Computed values

Within r2SCAN on HSE06 geometries, the lanthanum–zirconium complex (LaAl–ZrAl) in alpha-Al2O3 (charge 0, spin 1/2, about C3 symmetry, nucleus: O with 4 Al at 1.85 to 1.99 Å, 3.47 Å from the atom with the most spin, mean of 3 alike) (remark: in a test radical the isotropic part was over 25% off the all-electron value) is found to have a ¹⁷O isotropic hyperfine coupling constant of -1.78 MHz and an anisotropic part b of the ¹⁷O hyperfine interaction (A∥ = a_iso + 2b) of -0.50 MHz.

Al on Y's site next to Ca on Y's site in cubic Y2O3 (space group Ia-3) (charge 0, spin 1/2, on the Y site with 6 O at a mean 2.28 Å and the Y site with 6 O at a mean 2.28 Å, about C1 symmetry, nucleus: O with 2 Y at 2.22 to 2.28 Å and 1 Ca at 2.37 Å, with the most spin) was studied in r2SCAN on HSE06 geometries (remark: a lower, rearranged state exists; in a test radical the isotropic part was over 25% off the all-electron value), where its ¹⁷O isotropic hyperfine coupling constant equals -84.7 MHz and its anisotropic part b of the ¹⁷O hyperfine interaction (A∥ = a_iso + 2b) equals -111 MHz.